[r2SCAN] magnesium cadmium mercury selenide (Mg2Cd3HgSe6) in P3m1 (remark: without LO-TO splitting): top optical phonon = 312 cm-1
[HSE06] intermetallic NiCuAl2 in R3m (remark: without LO-TO splitting): top optical phonon = 333 cm-1
[r2SCAN] Pb3MgSe2Te2 in R3m, +1% (10-10) biaxial strain (remark: without LO-TO splitting): top optical phonon = 211 cm-1
[HSE06] KNaPH in P3m1 (remark: without LO-TO splitting): top optical phonon = 2226 cm-1
[PBEsol] AsTe2 in C2/m, +3% shear, axes [001] and [010] (remark: without LO-TO splitting): top optical phonon = 192 cm-1
[r2SCAN] Ra2ZnTeO6 in Fm-3m (remark: without LO-TO splitting): top optical phonon = 657 cm-1
[HSE06] chalcopyrite CdGeP2 in I-42d, -1.5% uniaxial strain along [001], other dimensions held (remark: without LO-TO splitting): top optical phonon = 402 cm-1
[r2SCAN] barium silver selenide (BaAg2Se2) in P-3m1 (remark: without LO-TO splitting): top optical phonon = 160 cm-1
[PBEsol] Ta2Nb4C3N3 in P3m1 (remark: without LO-TO splitting): top optical phonon = 735 cm-1
[MACE-MPA-0 (machine-learned potential)] SiGeO4 in P1, at 4 GPa (remark: without LO-TO splitting): top optical phonon = 1082 cm-1
[PBEsol] intermetallic AuLiCu2 in P4/mmm (remark: without LO-TO splitting): top optical phonon = 420 cm-1
[r2SCAN] TiNbGa2As2 in P4mm (remark: without LO-TO splitting): top optical phonon = 269 cm-1